A (110) slab of Pb2Sn4Se3Te3 in P2/m (11.3 Å film) was studied in PBE (remark: doubtful: it includes the strain energy of another functional's geometry), where its surface energy equals 0.3 J m-2.
A (11-20) slab of thallium yttrium sulfide (TlYS2) in R-3m (5.9 Å film) was studied in HSE06@PBE, where its ionization potential (IP) equals 4.7 eV.
Within HSE06@PBE, a (10-10) slab of w-aluminium nitride (16.3 Å film) is found to have a calculated lowest direct bandgap of 4.091 eV. When bulk AlN (P63mc) is measured, the band gap is 6.02 eV (298 K, direct).
Pb on the Li site in elpasolite Na2LiAlH6 (1 in 4) was studied in PBE+D3, where its calculated largest energy gap near the Fermi level equals 1.470 eV and its calculated energy gap between occupied and unoccupied states equals 0.000 eV.
A neutral B interstitial defect in lanthanum antimonide (La4Sb3) in I-43d (28-atom cell, La-rich) was studied in LAK (remark: doubtful: it includes the strain energy of another functional's geometry), where its defect formation energy equals 1.8 eV.
Within PBE, a (10-10) slab of wurtzite cadmium(II) telluride (7.9 Å film) is found to have an ionization potential (IP) of 5.2 eV. As measured, CdTe (F-43m) has an ionisation energy of 5.7 eV.
A sheet of SnSe was studied in HSE06@PBE, where its calculated bandgap equals 1.1 eV.
Within PBE, the (001) surface of IrCoSi2 in P21 (13.7 Å film) (remark: doubtful: it includes the strain energy of another functional's geometry) is found to have a surface energy of 1.5 J m-2.